{"compound": "TiCo2Al2", "space_group": "R3m", "method": "r2SCAN meta-GGA", "DOS near EF (about ±0.2 eV) [states/eV per atom]": 0.876, "spin polarization near EF [%]": -32.59, "largest atomic spin magnetic moment [μ_B]": 1.077}
{"compound": "TaWReS6", "system": "2D sheet", "method": "rev-vdW-DF2", "ionization potential (IP) [eV]": 5.89}
{"compound": "YTlSeTe", "space_group": "P-6m2", "system": "neutral vacancy on the Se sublattice (V(Se)), 32-atom simulation cell, with respect to the elemental phases", "method": "r2SCAN+SOC", "remark": "doubtful: it includes the strain energy of another functional's geometry", "formation energy E_f [eV]": 4.31}
{"compound": "BaSrIr2Rh4In8", "space_group": "P2/m", "method": "DFT (PBEsol)", "ΔHf [eV per atom]": -0.31}
{"compound": "Ag3In", "space_group": "I4/mmm", "system": "(100) surface, 4.2 Å thick layer", "method": "HSE06 hybrid DFT", "WF [eV]": 4.19}
{"compound": "beta-V2O5", "system": "Br substituting for O (Br(O)) (site 5 of 5), 1 out of 20", "method": "TASK", "total magnetic moment per cell [μ_B]": 1, "largest atomic spin magnetic moment [μ_B]": 0.375}
{"compound": "Fe6Co3Pt4Ni3", "space_group": "Cmmm", "system": "Cr substituting for Fe (Cr(Fe)) (next to 2 Co, 4 Fe, 2 Ni and 4 Pt), 1 out of 12", "method": "SOGGA11", "remark": "doubtful: it includes the strain energy of another functional's geometry", "substitutional energy [eV]": 0.13}
{"compound": "MnAl2O4 spinel", "space_group": "Fd-3m", "method": "PBEsol+DMFT", "remark": "not the ground state", "largest paramagnetic-state d-shell local moment at long times [μ_B]": 4.824, "largest equal-time local magnetic moment of any d shell [μ_B]": 4.842}
{"compound": "CuAlSe2", "space_group": "R3m", "system": "Zn substituting for Al (Zn(Al)), 1 out of 7", "method": "r2SCAN+SOC", "DOS near EF (about ±0.4 eV) [states/eV per atom]": 0.157}
{"compound": "TlP5", "space_group": "Pmc2_1", "system": "S substituting for P (S(P)) (site 4 of 8), 1 out of 20", "method": "HSE06 hybrid DFT", "substitutional energy [eV]": 0.52}
{"compound": "CsLaSTe", "space_group": "R3m", "system": "Y substituting for La (Y(La)), 1 out of 13", "method": "DFT (PBEsol)", "substitutional energy [eV]": 0.23}
{"compound": "MgTaGe", "space_group": "P4/nmm", "system": "(100) surface, 11.9 Å film", "method": "r2SCAN+SOC", "calculated band gap Eg [eV]": 0.00}
{"compound": "Rb2ThPbS4", "space_group": "P2/m", "system": "Br substituting for S (next to 1 Pb, 3 Rb and 2 Th), 12.5% Br", "method": "HSE06 hybrid DFT", "calculated widest DOS gap near the Fermi level EF [eV]": 1.720, "calculated HOMO-LUMO gap [eV]": 0.852, "total magnetic moment per cell [μ_B]": 1, "largest atomic spin magnetic moment [μ_B]": 0.188}
{"compound": "MgZn2N2", "space_group": "P-3m1", "system": "(11-20) surface, 5.0 Å thick layer", "method": "HSE06 hybrid DFT", "electron affinity χ [eV]": 4.47}
{"compound": "Y3Rh4In7", "space_group": "P-1", "system": "neutral In interstitial, 28-atom cell", "method": "DFT (PBEsol)", "DOS near EF (about ±0.4 eV) [states/eV per atom]": 0.507}
{"compound": "Cd4Hg3Se2Te5", "space_group": "P1", "system": "neutral vacancy on the Cd sublattice (V(Cd)) (site 4 of 4), cell size N_atoms = 28", "method": "HSE06 hybrid DFT", "calculated widest DOS gap near the Fermi level EF [eV]": 0.634, "calculated HOMO-LUMO gap [eV]": 0.000}
{"compound": "Ga4AsPSb2", "space_group": "P-1", "method": "r2SCAN meta-GGA", "DOS near EF (about ±0.4 eV) [states/eV per atom]": 0.398, "mixing energy relative to Ga2PSb and Ga2AsSb in the C2/m structure [meV atom⁻¹]": 4.259}
{"compound": "Cs2GeClBr5", "space_group": "I4mm", "system": "Sn substituting for Ge (Sn(Ge)), 1 out of 4", "method": "r2SCAN meta-GGA", "lattice parameter a [Å]": 7.617, "unit-cell parameter c [Å]": 10.84, "mean distance between the dopant and its 6 nearest neighbours [Å]": 2.601, "change in average atomic volume [%]": 0.974}
{"compound": "GeAs2Te4", "space_group": "R-3m", "method": "HSE06 hybrid DFT", "calculated widest DOS gap near the Fermi level EF [eV]": 0.545, "calculated HOMO-LUMO gap [eV]": 0.545}
{"compound": "Ca5Mg", "space_group": "P-6m2", "system": "(11-20) surface, 7.6 Å thick layer", "method": "MVS", "remark": "doubtful", "DOS near EF (about ±0.2 eV) [states/eV per atom]": 1.043}
{"compound": "TaW3N4", "space_group": "P-6m2", "method": "PET-OMat-S (machine-learned potential)", "shear modulus (VRH average) [GPa]": 138.9, "E_Hill [GPa]": 367.9, "elastic stiffness coefficient c11 [GPa]": 589.2, "elastic stiffness coefficient c12 [GPa]": 194.0, "elastic stiffness coefficient c13 [GPa]": 259.0, "elastic stiffness coefficient c33 [GPa]": 539.8}
{"compound": "ScRhSi3", "space_group": "Cmmm", "system": "(100) surface, 5.9 Å film", "method": "r2SCAN meta-GGA", "WF [eV]": 4.64}
{"compound": "Ba2CuN2", "space_group": "I4/mmm", "method": "DFT-LDA", "remark": "doubtful: it includes the strain energy of another functional's geometry", "ΔHf [eV per atom]": -0.55}
{"compound": "Ir3Co4Pt", "space_group": "P4mm", "system": "(110) surface, 5.6 Å thick layer", "method": "DFT (PBEsol)", "WF [eV]": 5.31}